DFT results

According to DFT-r2SCAN, the Ti-F pair (Ti on Ru's site and F off-centre on a vacant Ru site) in Ru (No. 194) (supercell of 96 sites, pair distance 3.11 Å, ideal sites 2.65 Å apart, no shared host neighbours, F with 3 neighbouring Ru) has a change in the relaxation volume on pairing of 0.1 Å³, a largest displacement of a host atom of 0.08 Å, a Bader charge of Ti of 1.43 e, a shortest Ti-Ru distance of 2.63 Å, a displacement of Ti off the lattice site of 0.12 Å and a Bader charge of F of -0.69 e.

According to r2SCAN on HSE06 geometries, a Mn dopant on a Hf site (Mn_Hf) in HfSiO4 (No. 141) (charge -2, spin 5/2, about D2d symmetry, nucleus: Si with 4 O at 1.60 to 1.64 Å, 3.0 Å from the atom with the most spin, mean of 2 alike) (remark: the isotropic part lacks core polarization) has an isotropic ²⁹Si hyperfine coupling a of 0.22 MHz and an axial ²⁹Si hyperfine coupling b (A∥ = a + 2b) of -0.54 MHz.

According to r2SCAN+rVV10//rev-vdW-DF2, the reaction Zr(CH3C(CH2)CH3)I3* → ZrI3* + CH3C(CH2)CH3* on Al-terminated D023-ZrAl3(110) (remark: the same calculation in rev-vdW-DF2 missed its lab check; only an estimate, as no saddle converged) has an activation barrier from the adsorbed reactant of 1.07 eV.

According to ωB97M-V/SMD//B3LYP-D4 with no outer waters, the [CuF(H2O)5]2+ cation in aqueous media (spin-1 octahedral complex) has a HOMO energy of -12.672 eV, a LUMO energy (may be a diffuse state) of -3.811 eV, a continuum solvation energy of -1018.0 kJ/mol and a dipole moment (about the center of mass) of 10.07 D.